DFT results

## a-Al2O3/a-SiO2 stack, O atom (bonded to 3 Al at 1.79 to 1.90 Å; 3.4 Å from the defect's centre; 3.8 Å into the amorphous Al2O3 from the other interface) at an O vacancy (charge +2; 4.4 Å into the amorphous Al2O3 from the interface) in a stack
r2SCAN ΔSCF on HSE06 geometries results
remark: atoms' shifts narrowly missed their lab check; one small model of the interface; includes a wider rearrangement of the stack
O 1s CLS vs. mean BE inside defect-free a-Al2O3: 1.18 eV

## amorphous In-Ga-Zn oxide (In:Ga:Zn = 3:2:1), O atom (neighbours Ga at 1.82 Å (which has 4 O), Zn at 1.95 Å (4 O), Ga at 1.98 Å (5 O)), defect-free, quenched sample 6
LAK ΔSCF on r2SCAN geometries results
remark: not checked against measurements; a learned potential made the glass
O 1s binding energy relative to the average for oxygen in the defect-free film: 0.20 eV